Simulation summary

formula, space group, system, method, remark, work function [eV]
FePdSb4 (010) surface, "P21/c, No. 14", 6.4 Å thick, r2SCAN+rVV10, "doubtful: the cells may differ in a second way, such as a distortion that only some of them made, so their differences needn't come from the stated change", 4.6
Rh4NiZn (010) surface, "C2/m, No. 12", 7.9 Å thick, DFT-HSE06, -, 4.2
Ba3Pd2Ge4, -, "(110) slab, about 8 Å thick, orientation given in the ordered crystal's axes, with zinc in place of the outermost palladium", DFT-r2SCAN, -, 3.0
Pd4Te (110) surface, "P-421c, No. 114", 7.6 Å thick, DFT-HSE06, -, 4.6
Sb2S2Te, R3m, "sheet, 3 layers", vdW-DF3-opt2, doubtful, 4.3
AuCu2NiSn2 (100) surface, "C2/m, No. 12", 6.5 Å thick, vdW-DF2, -, 4.7
ScAuSn (10-10) surface, "P63mc, No. 186", 3.9 Å thick, AM05, -, 4.2
NbAu2 (001) surface, "Cmcm, No. 63", 4.8 Å thick, DFT-r2SCAN, -, 4.7
VCoNi2Si5 (100) surface, "Imm2, No. 44", 5.7 Å thick, DFT-PBEsol, -, 4.8
IrCo4Al5 (110) surface, "P4/mmm, No. 123", 4.1 Å thick, DFT-r2SCAN, -, 4.9
ZrCrGe (10-10) surface, "P-62m, No. 189", 11.7 Å thick, DFT-PBEsol, -, 3.8
Rh3CuZn2, -, "(010) slab, ~13 Å thick ({110} of the parent cubic lattice), outermost Cu replaced by Au", DFT-r2SCAN, -, 5.2
Ag2Cu3, -, "(101) film, about 8 Å thick, with Ir for the outermost Ag", HSE12, -, 4.8
CaPd2Sn, Pmmn, "(001) surface, 10.6 Å film", r2SCAN+D3(BJ), -, 2.9
AgCu6 (100) surface, "Immm, No. 71", 3.9 Å thick, DFT-PBEsol, -, 4.5
ScHfN (11-20) surface, "P3m1, No. 156", 4.8 Å thick, DFT-HSE06, -, 3.1